First-principles data

- tetragonal PdNbTiHf(110) slab [P4mm], 4.6 Å thin film: DFT (r2SCAN) mean nearest-neighbour distance 2.593 Å, slab thickness between the outermost nuclei 2.479 Å, shortest interatomic distance 2.533 Å
- IrRh5S8 [I-4m2], neutral Rh-on-S antisite (next to 1 Ir and 3 Rh), 28-atom cell: r²SCAN+D3(BJ) calculated occupied-unoccupied gap 0.000 eV
- tetragonal Sn2Pt9Hf [P4/mmm], point defect Vac_Pt[0] (site 3 of 4), vs. pure elements, 24 atoms/cell: mBEEF (remark: doubtful: it includes the strain energy of another functional's geometry) E_form 1.08 eV
- rhombohedral Zn7Nb6 [R-3m], point defect Ga_Zn (6-fold site), 1/28 substitution: OFR2 (remark: doubtful: it includes the strain energy of another functional's geometry) energy of substitution -0.53 eV
- monoclinic Ga3Pd2Y2 [C2/m], point defect Pd_Y[0], vs. pure elements, 28 atoms/cell: hybrid DFT (HSE06) (remark: doubtful: it includes the strain energy of another functional's geometry) E_form 1.10 eV
- monoclinic Ga5P2AsSb2 [C2], point defect C_P (site 1 of 2), 1/6 substitution: hybrid DFT (HSE06) calculated largest E_g near the Fermi energy 0.605 eV, calculated occupied-unoccupied gap 0.000 eV
- rhombohedral Ga4BP5 [R3m], point defect Vac_P[0] (site 1 of 5), 40-atom simulation cell: hybrid DFT (HSE06) calculated largest E_g near the Fermi energy 0.567 eV, calculated occupied-unoccupied gap 0.567 eV, total magnetic moment per cell 1 Bohr magnetons, highest spin moment of any atom 0.220 Bohr magnetons
- orthorhombic Al2GaPdLa(010) slab [Imm2], 8.7 Å thin film: DFT-PBEsol work function φ 3.99 eV
- tetragonal NiNbSi2(100) slab [P4/nmm], 8.9 Å thin film: MACE-MPA-0 (machine-learned potential) surface energy per unit area 2.26 J m⁻²
- tetragonal barium tungstate, point defect Er_W, 1/4 substitution: DFT-PBEsol total magnetic moment per cell 6 Bohr magnetons, highest spin moment of any atom 3.134 Bohr magnetons
- monoclinic MoV2Nb8(110) slab [C2/m], 8.7 Å thin film: HSE03 calculated energy gap 0.00 eV
- tetragonal Ga5PtCa [P4/mmm]: DFT (r2SCAN) lattice parameter along the a axis 4.374 Å, lattice constant c 6.796 Å